| Formula | Symmetry | System | expt. | Method | Remark | Result |
|---|---|---|---|---|---|---|
| Cu8Al3 | C2/m, No. 12 | (100) face, film thickness 11.9 Å | - | hybrid DFT (HSE06) | - | computed band gap 0.00 eV |
| Pt3Si | Pnma | - | Pt3Si (phase not stated): formation enthalpy = -211 kJ/mol, or -0.546 eV/atom (298 K) | r2SCAN+SOC | doubtful: it includes the strain energy of another functional's geometry | ΔHf -0.48 eV atom⁻¹ |
| ScSe | P-6m2, No. 187 | (11-20) face, film thickness 9.0 Å | - | DFT (r2SCAN) | - | workfunction 3.26 eV |
| Cr8BC3 | C2, No. 5 | - | - | MVS | - | electronic density of states near the Fermi level (within about 0.4 eV) 0.767 states/eV per atom |